{"formula": "a free-standing (100) film of 6 cation layers cut from antipolar orthorhombic (Pbca) ZrO2", "case": "indexed on a 10.1 × 5.3 × 5.1 Å cell, at -3% biaxial strain, bare", "xc": "r2SCAN+rVV10", "remark": "the same calculation in HSE06 missed its lab check; it may have no barrier to the lower form; only metastable; the k-mesh can miss a band edge", "ionisation energy (from the bulk band edge, face with the higher vacuum level) [eV]": 8.05, "ionisation energy (from the bulk band edge, face with the lower vacuum level) [eV]": 8.02}
{"formula": "M-phase (P21/c) Hf₀.₅Zr₀.₅O₂ (110) film with 8 layers of metal ions and vacuum on both sides", "case": "Hf and Zr ordered in alternating planes, 1 × (O → 2 Cl) per face per 38 Å² surface cell", "xc": "one-shot HSE06 on r2SCAN+rVV10 orbitals and geometries", "remark": "not checked against measurements; the k-mesh can miss a band edge", "ionisation energy (face with the higher vacuum level) [eV]": 9.11, "ionisation energy (face with the lower vacuum level) [eV]": 8.97, "electron affinity (face with the higher vacuum level) [eV]": 4.12, "electron affinity (face with the lower vacuum level) [eV]": 3.97, "theoretical band gap (counting any surface states) [eV]": 4.99}
{"formula": "a free-standing (111) film of 10 cation layers cut from polar orthorhombic (Pca21) HfO2", "case": "polar axis c, with 4 H2O taken up on each face and 1 × (H⁺ taken off on the positive face and H⁺ added on the negative face) per 45 Å² cell", "xc": "one-shot HSE06 on r2SCAN+rVV10 orbitals and geometries", "remark": "this method missed its lab check; some molecules are loosely bound and turn easily; sensitive to the arrangement of H; the k-mesh can miss a band edge", "ionisation energy (from the bulk band edge, polarization's positive face) [eV]": 7.15, "ionisation energy (from the bulk band edge, polarization's negative face) [eV]": 5.83}
{"formula": "M-phase (P21/c) Hf₀.₅Zr₀.₅O₂ (1̄11) film with 6 layers of metal ions and vacuum on both sides", "case": "Hf and Zr in alternate planes, bare, doped with 1 Y for Hf and 1 interstitial H per 44 Å² cell, dopants in the second cation layer", "xc": "one-shot HSE06 on r2SCAN+rVV10 orbitals and geometries", "remark": "not checked against measurements; the k-mesh can miss a band edge", "ionisation energy (face near the dopants) [eV]": 7.55, "ionisation energy (far face) [eV]": 7.48, "electron affinity (face near the dopants) [eV]": 2.45, "electron affinity (far face) [eV]": 2.38, "theoretical band gap (counting any surface states) [eV]": 5.10}
{"formula": "free-standing ZrO₂ slab (parent phase: polar orthorhombic Pca21, orientation: (001), cation layers: 6)", "case": "polar axis [001], 1×2 slab with 2 OH⁻ added to the positively poled face and 2 H⁺ to the negatively poled face, 1 Zr replaced by Ba and 1 O removed per 53 Å² cell, Ba in the outermost cation layer of the positively poled face", "xc": "r2SCAN+rVV10", "remark": "not checked against measurements; includes a lasting rearrangement of the host; sensitive to the arrangement of H; the k-mesh can miss a band edge", "ionisation energy (polarization's positive face) [eV]": 6.75, "ionisation energy (polarization's negative face) [eV]": 5.54, "electron affinity (polarization's positive face) [eV]": 2.91, "electron affinity (polarization's negative face) [eV]": 1.70, "theoretical band gap (counting any surface states) [eV]": 3.84}
{"formula": "M-phase (P21/c) HfO₂ (111) film with 6 layers of metal ions and vacuum on both sides", "case": "unpassivated, 49 Å² surface cell containing 2 La_Hf and 1 oxygen vacancy, dopants mid-slab", "xc": "r2SCAN+rVV10", "remark": "not checked against measurements; the k-mesh can miss a band edge", "ionisation energy (face with the higher vacuum level) [eV]": 7.19, "ionisation energy (face with the lower vacuum level) [eV]": 7.08, "electron affinity (face with the higher vacuum level) [eV]": 2.75, "electron affinity (face with the lower vacuum level) [eV]": 2.64, "theoretical band gap (counting any surface states) [eV]": 4.44}
{"formula": "M-phase (P21/c) HfO₂ (001) film with 6 layers of metal ions and vacuum on both sides", "case": "dopants in the second cation layer: 2 Al for Hf and 1 O vacancy in a bare 2×1 cell of 53 Å²", "xc": "r2SCAN+rVV10", "remark": "not checked against measurements; the k-mesh can miss a band edge", "ionisation energy (face near the dopants) [eV]": 8.00, "electron affinity (face near the dopants) [eV]": 3.82, "theoretical band gap (counting any surface states) [eV]": 4.18}
{"formula": "freestanding anatase (I41/amd) TiO₂ (101) slab with 6 cation layers", "case": "unpassivated slab, 2×1 in-plane supercell, 1 La in place of Ti and 1 H interstitial per 39 Å², dopants mid-slab", "xc": "r2SCAN+rVV10", "remark": "not checked against measurements; the k-mesh can miss a band edge", "ionisation energy (face with the higher vacuum level) [eV]": 7.62, "ionisation energy (face with the lower vacuum level) [eV]": 7.50, "electron affinity (face with the higher vacuum level) [eV]": 4.92, "electron affinity (face with the lower vacuum level) [eV]": 4.80, "theoretical band gap (counting any surface states) [eV]": 2.70}